DFT results

| Formula | Case | Theory | Remark | log10(k1/s⁻¹), forward step, T = 200 °C | log10(k1/s⁻¹), forward step, T = 300 °C | log10(k1/s⁻¹), forward step, T = 400 °C |
|---|---|---|---|---|---|---|
| reaction MoO2(acac)2* → MoO(acac)2* + O* on Mo(110) precovered with 24.0 B per nm² | 1.75 nm² cell, acac: acetylacetonate | harmonic transition-state theory on r2SCAN+rVV10//rev-vdW-DF2 | the same calculation in rev-vdW-DF2 missed its lab check on clean surfaces' barriers; a ligand has nearly left the adsorbed molecule; the barrier may be too high, as the path starts above the reactants' lowest state; the search may have missed a lower arrangement of the layer; may be too fast, as any rise to the separated fragments isn't counted | -3.5 | -0.7 | 1.3 |